amorphous Si₃N₄ with surface densities of 4.3 NH₂ and 4.3 NH per nm², reaction N-H* + Mo(NtBu)2(NMe2)2 → N-Mo(NtBu)2(NMe2)* + HNMe2 (Mo(NtBu)2(NMe2)2 = bis(tert-butylimido)bis(dimethylamido)molybdenum) at a full inhibitor layer of acetic acid (bound by AcOH + NH2* → C2H3O2* + NH3; 4.3 per nm²), less one molecule per cell,, surface cell area 1.16 nm², p = 10 Pa by transition-state theory on HSE06-D3(BJ)//r²SCAN+rVV10 (remark: not checked against measurements; an unconfirmed saddle; its edge-sharing tetrahedra may be unusually reactive; one patch of a glass that a learned potential made; the slab has a lower form; with estimated vibrations) -> activation energy of the reaction from the adsorbed state, from the local Arrhenius slope at 250 °C 1.73 eV, log10 of the forward rate constant from the adsorbed state (s⁻¹) at 250 °C -7.4, log10 of the rate constant of the reverse reaction in s⁻¹ at 250 °C 10.0, log10 of the reaction probability per impingement at T = 250 °C -18.3
the gas-phase dissociative ionization e⁻ + AlH2(NMe2) → AlH(NMe2) + H⁺ + 2 e⁻ by PBE0-D3(BJ)//ωB97X-D3(BJ) (remark: not checked against measurements) -> 0 K thermochemical threshold energy 17.07 eV
a-InGaZnO (In:Ga:Zn = 1:1:2), O atom (neighbours Zn at 1.87 Å (which has 4 O), Zn at 1.92 Å (4 O), In at 2.12 Å (5 O); 3.22 Å from the defect) at an O vacancy (charge +2; the missing O was bonded to 1 In, 1 Ga and 2 Zn; nearest metals Zn at 2.4 Å, Zn at 2.4 Å, Ga at 2.6 Å, Zn at 3.3 Å and Ga at 3.4 Å) by r2SCAN (remark: such values missed their lab check; a learned potential made the glass; includes a lasting rearrangement of the glass) -> ¹⁷O QCC (C_Q) -2.43 MHz, EFG tensor asymmetry 0.73
breaking of the Si-O bond in a cluster model of SiO₂, Si(OH)₂F-OSiH₃, by H₃PO₄ with H₃O⁺ participation in the aqueous phase, with 3 extra waters treated explicitly, 1 mol L⁻¹ preassembled etchant, via an associative path other than the lowest path identified by PBE0-D3(BJ)/SMD//B3LYP-D4 (remark: this method missed its lab check) -> activation free energy at 25 °C (largest rise from the reactants or any earlier minimum) 62.4 kJ mol⁻¹
clean W(110), reaction [C5H7O2]* + WCl5 → Cl* + [C5H7O2]WCl4* at a full inhibitor layer of acetylacetone (enol) (bound by Hacac → C5H7O2* + ½ H2; 2.7 per nm²), surface cell area 1.48 nm² by optB88-vdW//r²SCAN+rVV10 (remark: not checked against measurements) -> ΔE_rxn (separated reactants → adsorbed products) -0.73 eV
monoclinic HfO₂ in P2₁/c, lithium interstitial (Liᵢ), q = +1, without phonon-carrier scattering, orientational average by r²SCAN + T-matrix and Boltzmann transport (remark: this method missed its lab check on dopants that give free carriers; the defect's scattering is probably a little low; the host's anharmonic force constants fit less well than usual) -> phonon thermal conductivity at room temperature and a defect density of 1 × 10¹⁷ cm⁻³ 13.0 W/(m K), lattice component of the thermal conductivity at room temperature with 1 × 10¹⁸ defects per cm³ 13.0 W/(m K), lattice thermal conductivity κl (300 K, 1e19 defects/cm³) 12.9 W/(m K), 300 K lattice thermal conductivity at a defect density of 1E20 cm-3 11.9 W/(m K), kL (300 K, defect conc. 1e21 cm⁻³) 8.23 W/(m K)
amorphous In-Ga mixed oxide with a molar In-to-Ga ratio of 1:2, O atom (bonded to 1 In and 2 Ga; 3.11 Å from the defect) at an O vacancy holding one H (charge +1; as H on metal; the missing O was bonded to 1 In and 2 Ga; nearest metals Ga at 1.9 Å, Ga at 2.0 Å, In at 2.3 Å, In at 3.3 Å and Ga at 3.5 Å) by LAK on r²SCAN geometries (remark: such values missed their lab check; a learned potential made the glass) -> ¹⁷O QCC (C_Q) 5.61 MHz
gas-phase reaction Hf(CH3O)(MeCp)2(CH3) → Hf(CH3O)(MeCp)2 + CH3 by rev-vdW-DF2//PBE0-D3(BJ) (remark: not checked against measurements) -> ΔrH(298 K) 267.3 kJ mol⁻¹
H2O adsorbed on GaN(0001), with H on three in four of the top Ga atoms, coverage 0.95 × 10¹⁴ cm⁻², molecular state by r²SCAN+rVV10 (remark: the slab has an unscreened polarization field) -> surface deformation energy 0.17 eV, E_def(adsorbate) 0.02 eV, interaction term of the adsorption energy, with adsorbate and surface in their deformed geometries -1.60 eV, Ec^nl contribution to E_ads -0.14 eV, adsorption ΔZPE 0.10 eV, ω_max of the adsorbate (harmonic) 3680 cm⁻¹
the aqueous cleavage of the Si-O bond of Si(OSiH3)3-OH (a cluster model of SiO2) by acetic acid, 3 further explicit waters, etchant at 1 mol/L, associative path by ωB97M-V/SMD//B3LYP-D4 (remark: this method missed its lab check) -> electronic complexation energy (reactant complex minus separated reactants) -50.7 kJ mol⁻¹, electronic energy change from the isolated reactants to the first TS (silicon–oxygen bond formation and hydrogen transfer) 1.3 kJ mol⁻¹, electronic energy of the adduct intermediate relative to the separated reactants -16.2 kJ mol⁻¹, relative electronic energy of TS2 (Si-O scission, separated reactants as zero) -3.8 kJ mol⁻¹, Eel(product complex) − Eel(separated reactants) -21.8 kJ mol⁻¹
Co(0001) at full monolayer H* coverage on fcc sites, aniline adsorbed, surface cell area 0.84 nm² by rev-vdW-DF2//r²SCAN+rVV10 (remark: not checked against measurements) -> adsorption energy for molecular (undissociated) adsorption, negative if favorable -0.63 eV
free-standing (100)-cut slab of Pbca TiO₂ (brookite) containing 6 layers of metal atoms, indexed using lattice constants 9.2 × 5.4 × 5.1 Å, uncoated, variable-cell relaxation in plane, as-cut area basis by PBEsol on r²SCAN+rVV10 geometries (remark: not checked against measurements) -> surface energy per unit area (mean of both faces) 0.95 J/m2, absolute value of the vacuum-level discontinuity across the film 0.00 eV